r²SCAN predicts that a vacant gold site (Va_Au) in AuAl (No. 11) (cell with β = 92°) (remark: not checked against measurements; a lower path may exist; the path runs obliquely to this direction) has an activation volume of migration across (001) of 5.1 Å3, a Vineyard attempt frequency across (001) of 16 THz and a ν_imag at the saddle point, in magnitude, across (001) of 1.6 THz. r²SCAN with a full core hole predicts that an O atom (neighbours In at 2.06 Å (which has 4 O), Ga at 2.14 Å (5 O), In at 2.19 Å (5 O), Zn at 2.28 Å (5 O); 2.59 Å from the defect) at an O vacancy (charge +2; the missing O was bonded to 3 In and 1 Ga; nearest metals In at 2.2 Å, In at 2.4 Å, Ga at 2.6 Å, In at 2.8 Å and In at 3.8 Å) in In-Ga-Zn oxide (amorphous, 4:1:1 metal atomic ratio) (1 eV broadening, energy scale calibrated to ZnO's measured peak) (remark: such values missed their lab check; a learned potential made the glass) has an oxygen K-edge XAS onset (0.25 Mb cross-section threshold) of 530.23 eV, a center of gravity of the O K-edge absorption from 528 to 548 eV of 538.10 eV, an O K-edge XANES peak energy (peak 1 of 5) of 530.7 eV, a photon energy of O K-edge absorption peak 2 of 5 of 534.3 eV, an O K-edge absorption peak energy (3rd of 5 peaks) of 536.5 eV and a 4th peak energy in O K-XANES (of 5 peaks) of 539.6 eV. rev-vdW-DF2 predicts that the surface reaction AlF3_ads → AlF2_ads + F_ads on single-crystal W(110) has an Al-F separation at the saddle point for the dissociating bond of 3.28 angstrom, a TS imaginary mode frequency with a frozen slab (absolute value) of 21 cm^-1, a transition-state net Bader charge of the adsorbate of -0.52 e and a ZPVE correction to the forward barrier height of -0.02 eV. B2GP-PLYP-D3(BJ)//ωB97X-D3(BJ) gives the gas-phase dissociation Ru(OMe) → Ru + OCH3 (remark: not checked against measurements; an atom's spin-orbit lowering may be too small) an energy required to break the bond at T = 0 K of 2.78 eV.